crystal  space group  system  theory  remark  result
amorphous InGaZnO4  -  19 non-hydroxyl O atoms (those within 4 Å of the defect) at an O vacancy holding two H (charge +2; as one H on metal and a hydroxyl; the missing O was bonded to 1 Ga and 3 Zn; nearest metals Zn at 1.8 Å, Zn at 1.9 Å, Zn at 2.7 Å, Ga at 3.1 Å and In at 3.4 Å)  r2SCAN  not checked against measurements; a learned potential made the glass; without the cell's charged background, about 0.2 eV higher per unit of positive charge  mean initial-state O 1s binding-energy shift (relative to the same atoms without the defect) 0.12 eV
Al on the Hf sublattice at the 180° domain boundary on (100) in polar orthorhombic Hf0.5Zr0.5O2 (Pca2_1, No. 29)  -  with the tetragonal pattern reversed and the polar layers in register, cations ordered in planes that alternate along c, charge -1, defect at (0, 0, 0) of the non-polar parent's cell, one defect per 51 Å² of wall, wall moving with oxygen crossing the cation plane  PBEsol on r2SCAN+rVV10 geometries  not checked against measurements  barrier for the same area of wall without the defect 0.116 eV
clean W(110) surface  -  reaction C4H10O3P* + H2O → BuPO3H2 + OH* at a full inhibitor layer of butylphosphonic acid (bound by BuPO3H2 → PC4H10O3* + ½ H2; 5.4 per nm²), at a gas pressure of 10 Pa, in a 1.48 nm² simulation cell  transition-state theory on rev-vdW-DF2//r2SCAN+rVV10  r2SCAN+rVV10 missed its lab check on layers' densities and losses  Arrhenius activation energy of the reaction from the adsorbed state (250 °C) 1.07 eV; log10 of the rate constant of the reaction from the adsorbed state in s⁻¹ (250 °C) 2.8; log10 of the reaction probability per collision (250 °C) -14.0
gas-phase dissociative ionization e⁻ + ZnMe(SMe) → Zn(SMe) + CH3⁺ + 2 e⁻  -  -  r2SCAN-D4//ωB97X-D3(BJ)  not checked against measurements  thermochemical threshold energy at 0 K 13.04 eV
Nb on Zr's site in free-standing monolayer 1T-ZrSe2  -  -  HSE06  r2SCAN+rVV10 and HSE06 give different structures; such sites, shapes and spins missed their lab check  distance from the Nb atom to its nearest neighbour, Se (charge +1) 2.50 Å; Bader charge of the Nb atom (charge +1) 1.88 e
Si2H6 on Cl-terminated Si0.5Ge0.5(100)-(2×1), with one Cl per dimer atom  -  adsorbed without dissociation, 0.82/nm²  ωB97M-V//r2SCAN+rVV10  not checked against measurements; one random arrangement of the alloy; at best metastable, as a reacted form is lower in r2SCAN+rVV10  adsorption energy (negative if bound) -0.28 eV
Ni5Ge3  C2/c  r²SCAN geometry, cell setting with c < b < a  r2SCAN + Boltzmann transport with a constant relaxation time  this method missed its lab check on Hall coefficients for a constant mean free path  ordinary weak-field Hall coefficient at 295 K (negative if electron-like) (averaged over directions) 0.616 ×10⁻¹⁰ m³/C
MoF6 adsorbed on monolayer MoS2 (freestanding)  -  adsorbed without dissociation, 0.72/nm²  r2SCAN+rVV10  not checked against measurements; the gap nearly closes, so it's sensitive to the cell and method  adsorption energy (negative if bound) -0.32 eV
Lu5Si3  P63/mcm  r2SCAN lattice parameters and atomic positions  r2SCAN  -  mean Fermi velocity 3.26 ×10⁵ m/s
gas-phase reaction ZnMe(vinyl) → ZnHMe + C2H2  -  -  transition-state theory on ωB97M(2)//PBE0-D3(BJ)  not checked against measurements  log10 of the high-pressure rate constant in s⁻¹ (200 °C) -13.4; log10 of the high-pressure rate constant in s⁻¹ (300 °C) -8.7; log10 of the high-pressure rate constant in s⁻¹ (400 °C) -5.3
gas-phase reaction Se(vinyl)2 → SeH(vinyl) + C2H2  -  -  transition-state theory on PBE0-D3(BJ)//ωB97M-V  not checked against measurements  log10 of the high-pressure rate constant in s⁻¹ (200 °C) -21.8; log10 of the high-pressure rate constant in s⁻¹ (300 °C) -15.5; log10 of the high-pressure rate constant in s⁻¹ (400 °C) -11.1
polar o-phase of ZrO2 (Pca2₁)  -  (101) film, ε_xx = ε_yy = -2%  r2SCAN+rVV10  not checked against measurements  mean static permittivity (at fixed strain) 23.8; static permittivity normal to the film (at fixed strain) 24.8; mean optical permittivity 5.07; static permittivity along the long axis a (at fixed strain) 20.8; static permittivity along b (at fixed strain) 24.2; static permittivity along the polar axis c (at fixed strain) 26.5
V_N defect in the interface region of Si4O5N2 on Si(001)  -  4.1 Å deep in the a-Si4O5N2 layer measured from interface 1, bonded to 3 Si  HSE06  one site in one model; a metastable level; the defect moves or rebonds away from this site; this method missed its lab check; includes rebonding  mass-weighted displacement ΔQ between the charge states (0/-1) 19.5 amu^½ Å
otherwise Br-covered Si(001)-2×1  -  reaction GeH4(g) → GeH3* + H* (dissociative adsorption) at the two atoms of one dimer (bare Si and bare Si), 2.36 nm² cell  HSE06-D3(BJ)//r2SCAN+rVV10 with a CCSD(T) cluster correction  r2SCAN+rVV10 missed its lab check on barriers  activation barrier (from the adsorbed state) 0.37 eV; transition-state energy (relative to the separated reactants) -0.21 eV; reverse barrier 2.31 eV
surface reaction BF* + H* → HF* + B* on the Mo(111) surface  -  -  r2SCAN+rVV10//rev-vdW-DF2  not checked against measurements  reaction energy (each species adsorbed separately) 1.41 eV
aluminum nitride  -  N vacancy, charge-state-specific ground-state geometry  HSE06  the spin is unsure; not checked against measurements  transition level above valence band (0/-1) 4.77 eV; pressure coefficient of the transition level's height above the valence band (0/-1) 10 meV/GPa; pressure coefficient of the transition level's depth below the conduction band (0/-1) 33 meV/GPa
decomposition of surface-bound CH3C(CH2)OH to surface-bound CH3C(CH)OH and hydrogen adatom on Cu(111)  -  -  r2SCAN+rVV10//rev-vdW-DF2  the same calculation in rev-vdW-DF2 missed its lab check  activation barrier from the adsorbed reactant 1.25 eV; energy of the transition state relative to the gas-phase reactant 0.42 eV
the aqueous cleavage of the Al-O bond of Al(OH)2(H2O)-OSi(OH)3 (a cluster model of a silicate of Al) by oxalic acid  -  3 further explicit waters, etchant at 1 mol/L, a path on which the metal first binds the new group  r2SCAN-D4/SMD//B3LYP-D4  this method missed its lab check; includes the metal's uptake of water; the metal may hold too few waters; forms with a further bridge, which can be much lower, were left out  Gibbs energy of the third intermediate relative to the separated reactants (with the bond whole and a new group other than water on the metal, 25 °C) -63.6 kJ/mol; Gibbs energy of the fourth transition state relative to the separated reactants (Al-O breaks, 25 °C) -41.3 kJ/mol; Gibbs energy of the product complex relative to the separated reactants (25 °C) -54.7 kJ/mol
amorphous HfO2 film surface with an areal OH density of 6.7/nm²  -  reaction [C5H9O2]* + Hf(NMe2)4 → NMe2* + [C5H9O2]Hf(NMe2)3* (Hf(NMe2)4 = tetrakis(dimethylamido)hafnium) at a full inhibitor layer of pivalic acid (bound by tBuCOOH + OH* → C5H9O2* + H2O; 3.3 per nm²), at a gas pressure of 10 Pa, in a 1.19 nm² simulation cell  transition-state theory on r2SCAN+rVV10  not checked against measurements; a chelated product may be lower; a higher saddle may lie on the way; a product has no bond to the surface, and might desorb; an unconfirmed saddle; one patch of a glass that a learned potential made; the product can fall back, so it assumes a further step that takes 1 s; with estimated vibrations  log10 of the net rate per site in s⁻¹, ignoring competing reactions (150 °C) -26.5; log10 of the net rate per site in s⁻¹, ignoring competing reactions (250 °C) -25.4; log10 of the net rate per site in s⁻¹, ignoring competing reactions (350 °C) -24.7
a-Ga2O3  -  nearest metal to an H on metal at an O vacancy holding two H (charge +2)  r2SCAN ΔSCF  not checked against measurements; a learned potential made the glass  scatter (1σ) of the core-level Ga 2p binding-energy shift (over 4 sites where that is Ga) 0.27 eV
the gas-phase ion-pair formation e⁻ + GeMe(NMe2) → Ge(NMe2)⁺ + CH3⁻ + e⁻  -  -  CCSD(T)//ωB97X-D3(BJ)  not checked against measurements  thermochemical threshold energy at 0 K 9.11 eV
ZrO2 (Pca2₁) doped with Ce at 12.5% of the cation sublattice  -  (001) layer strained biaxially by 0%, random alloy modelled by a single Zr28Ce4O64 SQS, no domain walls, long axis as 1 and polarization direction as 3, fluorite taken as the nonpolar reference  r2SCAN+rVV10  not checked against measurements  piezoelectric constant d33,f of a clamped film (along its normal) -5.00 pm/V
gas-phase dissociative electron attachment e⁻ + SnMeBr3 → SnMeBr2 + Br⁻  -  -  B2GP-PLYP-D3(BJ)//ωB97X-D3(BJ)  not checked against measurements  thermochemical threshold energy at 0 K -0.05 eV
the reaction IrCl(CO)3* + BH2* → Ir(CO)3* + BH2Cl* on Ir(111)  -  -  rev-vdW-DF2  this method puts whole depositions too far uphill  reaction energy (each species adsorbed separately) 0.03 eV